| Crystal | Space group | Case | Method | Remark | Result |
|---|---|---|---|---|---|
| hcp Pb | - | - | LAK | not checked against measurements; the lattice has imaginary phonons at 295 K in one or more functionals | ρ₀λ product along a (constant mean free path approximation) 9.10 ×10⁻¹⁶ Ω m²; ρλ along the c axis at constant λ 7.91 ×10⁻¹⁶ Ω m²; direction-averaged ρ₀λ product (constant mean free path approximation) 8.66 ×10⁻¹⁶ Ω m² |
| e + SnH₂(CF₃) → H + SnH(CF₃)+ + 2e (dissociative ionization, gas phase) | - | - | ωB97M-V//ωB97X-D3(BJ) | not checked against measurements | thermodynamic threshold (T = 0 K) 10.88 eV |
| a-InGaZnO (In:Ga:Zn = 2:1:3) | - | Zn atom (neighbours O at 1.86, 1.91 and 1.99 Å; H at 1.71 Å; nearest metal Zn at 2.69 Å; 1.71 Å from the defect) at interstitial H (charge 0; as H on metal; nearest metals Zn at 1.7 Å, Zn at 1.8 Å, Zn at 2.1 Å, Zn at 3.5 Å and Ga at 3.5 Å) | HSE06 on r2SCAN geometries | a learned potential made the glass; the structure isn't a minimum in HSE06; the isotropic part lacks core polarization; this form is never the stable one in HSE06 | isotropic ⁶⁷Zn hyperfine coupling constant -32.2 MHz; ⁶⁷Zn hyperfine tensor eigenvalue closest to zero -15.2 MHz; intermediate-magnitude principal value of the ⁶⁷Zn hyperfine tensor -37.9 MHz; ⁶⁷Zn hyperfine tensor eigenvalue of greatest magnitude -43.5 MHz |
| perovskite SrZrO3 | - | (110) film at 0% biaxial strain, space group P-1, pseudocubic axes a ≤ b, single domain at 0 K and fixed strain | r2SCAN+rVV10 with PBEsol's Born charges and ε∞ | not checked against measurements | lowest principal static dielectric constant 31.6; second-largest eigenvalue of the total (electronic + ionic) dielectric tensor 35.4; static relative permittivity εr (maximum principal value) 36.4 |
| a-InZnO (In:Zn = 5:1) | - | O atom (bonded to 3 In at 2.04 to 2.10 Å), quenched structure 1, no defects | r2SCAN | such values missed their lab check; a learned potential made the glass | ¹⁷O quadrupole coupling C_Q (eQV_zz/h) 5.03 MHz; η (EFG) 0.18 |
| gaseous WCp2H2 | - | name: bis(cyclopentadienyl)dihydridotungsten | PBE0-D3(BJ)//ωB97X-D3(BJ) | not checked against measurements; the ion is at best metastable | adiabatic electron affinity EA_ad -0.77 eV; vertical detachment energy of the anion 0.71 eV |
| gas-phase dissociative ionization e⁻ + SbH2(tBu) → SbH2 + tBu⁺ + 2 e⁻ | - | - | ωB97M-V//ωB97X-D3(BJ) | not checked against measurements | thermodynamic threshold (T = 0 K) 8.65 eV |
| bare amorphous Al₂O₃ surface | - | reaction Al(Me2amd)2* + H(Me2amd)(g) → Al(Me2amd)3* + H* (on O) (Me2amd = N,N'-dimethylacetamidinate) at a top Al atom (originally bonded to 3 O), 1.11 nm² surface cell | RPBE//r2SCAN+rVV10 | not checked against measurements; a state may be metastable; crowded by its periodic images; one patch of a glass that a learned potential made | reaction energy ΔE for taking up the ligand 0.96 eV |
| clean Si0.5Ge0.5(001)-2×1 | - | band of the Si-H stretch of SiH bonded to two Ge and Si (one mode per cell) at the reacting site after the step SiH4(g) → SiH3* + H* (at the two atoms of one dimer (bare Si and bare Si)), cell area 2.5 nm² | PBEsol | not checked against measurements; the product may have lower forms; rough, from few k-points | in-plane IR intensity per cell (x + y) 14 km/mol |
| pristine AlN (101̄0) facet | - | F atom (in CF; bonded to C) of reacted CF2 (split into CF (on Al and N) and F (on Al)), adsorption density 1.08 nm⁻² | PBEsol ΔSCF on r2SCAN+rVV10 geometries | not checked against measurements; other products may be lower | F 1s CLS vs. C-bonded F in gas-phase CF₂ -4.50 eV |
| ZrO₂ with the monoclinic P21/c structure, Mg acceptors on 3.12% of the cation sublattice, O-site vacancies (1.56%) providing charge compensation | - | epitaxially strained to the (111) plane of the polar phase at 0% biaxial strain, in its own lowest-energy orientation, single Zr₃₁MgO₆₃ SQS | r2SCAN | not checked against measurements; the monoclinic phase is strongly distorted | shortest lattice parameter of the pseudocubic cell 5.105 angstrom; median of the three pseudocubic lattice parameters 5.202 angstrom; longest cell edge in the pseudocubic setting 5.410 angstrom |
| amorphous In-Ga-Zn oxide (In:Ga:Zn = 4:2:3) | - | O atom (bonded to 2 In and 1 Ga at 1.82 to 2.11 Å), defect-free, quenched sample 2 | LAK on r2SCAN geometries | such values missed their lab check; a learned potential made the glass | ¹⁷O quadrupole coupling C_Q (eQV_zz/h) 3.72 MHz |
| Cl replacing Ru at the coincidence interface between RuAl(110) and Ti(0001) | - | substituting on the most compressed Ru site, one solute atom per 1.26 nm², matched at 10:18 surface cells, rotated by 5.3°, Ti strained by -2.2% and -4.2% | r2SCAN | not checked against measurements; an idealized interface, with no sites tried inside the Ti; a lower structure may exist; a lower, rearranged form isn't counted | ΔE_seg from a substitutional site in bulk RuAl (negative = attractive) -0.03 eV |
| diamond cubic Si | #227 | substitutional Sc dopant, M_tot = 1 μ_B at q = 0, M_tot = 0 μ_B at q = -1 | DD-r2SCAN + one-dimensional multiphonon theory with HSE06 coupling | from an extrapolated curve; near or past the s-wave limit, so it only shows fast capture; such values missed their lab check badly, and real capture can be far faster | σp (direct multiphonon, 300 K, q = -1) 8.4e-14 cm² |
| InGaZnO₄ in non-crystalline form | - | reaction Zn-O + H2O → Zn-OH + H-O of one molecule with one Zn-O bond, at one 2.06 Å bond picked as typical, with the attacked Zn bonded to 5 O, and the leaving O to 1 Ga, 1 Zn and 2 In at angles of 95°, 104° and 125° to the bond | PBE0-D3(BJ) on r2SCAN+rVV10 geometries | the same calculation in r2SCAN+rVV10 missed its lab check on reaction energies; a learned potential made the glass; other bonds change too; the search is unsure in glasses with a metal; the molecule falls apart with no barrier; includes a lasting rearrangement of the glass | ΔEr with respect to the isolated gas molecule and the empty glass host (exothermic if < 0) 1.30 eV |
| β-Si3N4 | P63/m | Si on N's site, charge -1, on the N site with 3 Si at 1.73 to 1.74 Å | r2SCAN | such values missed their lab check | mean N 1s BE shift vs. defect-free bulk in the initial-state approximation (2 atoms 2.9 Å from the defect centre, lower-valued of 2 groups at this distance) -0.90 eV; average initial-state N 1s core-level shift (CLS, binding-energy scale) from pristine bulk for 2 atoms in the shell 2.9 Å from the defect center, higher in value of the shell's 2 environments -0.69 eV; initial-state EB(defective) − EB(pristine) for N 1s, averaged over 2 atoms 3.0 Å from the defect center -0.56 eV; initial-state EB(defective) − EB(pristine) for N 1s, averaged over 3 atoms 3.2 Å from the defect center -0.43 eV; ΔEB(N 1s) w.r.t. perfect bulk (initial-state approx., 1 atom, 3.7 Å from defect center) -0.27 eV |
| the gas-phase dissociative ionization e⁻ + C2N2 → NCC⁺ + N + 2 e⁻ | - | parent molecule: cyanogen | B2GP-PLYP-D3(BJ)//ωB97X-D3(BJ) | this method's mean absolute error is over its lab check's limit | thermodynamic threshold (T = 0 K) 19.53 eV |
| dissociative electron attachment to gas-phase SnI₄ yielding SnI₃⁻ + I | - | - | ωB97M-V//ωB97X-D3(BJ) | not checked against measurements | thermodynamic threshold (T = 0 K) -1.71 eV |
| isolated neutral Al–Mn diatomic system | - | lowest unrestricted SCF solution located | scalar-relativistic LDA | unlike r2SCAN's | Nα − Nβ at R = 0.9 Å 0.00; Nα − Nβ at R = 1.2 Å 2 |
| Ir₃Li | #44 | r2SCAN-relaxed structure, a < c < b | PBEsol + Boltzmann transport with a constant mean free path | not checked against measurements | transverse orbital magnetoresistance Δρ/ρ at Bλ = 100 T nm (averaged over three axes) 0.77 %; transverse orbital magnetoresistance Δρ/ρ at Bλ = 1000 T nm (averaged over three axes) 27 %; orbital Δρ/ρ (B ∥ I, three-axis average, Bℓ = 100 T nm) 0.24 %; orbital Δρ/ρ (B ∥ I, three-axis average, Bℓ = 1000 T nm) 7.3 % |
| MoNi3 | Pmmn | with the a axis shorter than b | r2SCAN | not checked against measurements | electron-phonon interaction constant lambda 0.319; transport electron-phonon coupling constant λtr along a 0.343; λtr (∥ b) 0.311; λtr along the c axis 0.336; logarithmically averaged phonon energy ħω_log 21.8 meV |
| gaseous Bi(NMe2)3 | - | name: tris(dimethylamido)bismuth | ωB97X-D3(BJ) | - | zero-point energy 6.697 eV |
| substitutional Mg on the Sn site in freestanding 1T-SnSe₂ monolayer | - | - | r2SCAN+rVV10 | such values missed their lab check | E(2+/0) - E_VBM -0.13 eV; E_CBM - E(2+/0) 1.24 eV; defect level ε(+2/0) with respect to the vacuum level -6.47 eV; E(0/2-) - E_VBM 1.05 eV; E_CBM - E(0/2-) 0.06 eV; defect level ε(0/-2) with respect to the vacuum level -5.29 eV |
| a-GaZnO (Ga:Zn = 1:5) | - | O vacancy (charge +1; the missing O was bonded to 1 Ga and 2 Zn; nearest metals Ga at 1.8 Å, Zn at 1.9 Å, Zn at 2.6 Å, Zn at 2.8 Å and Zn at 2.9 Å) | HSE06 | not checked against measurements; a learned potential made the glass | energy relative to the average of the two neighboring charge states (positive if this form is never stable) 0.24 eV |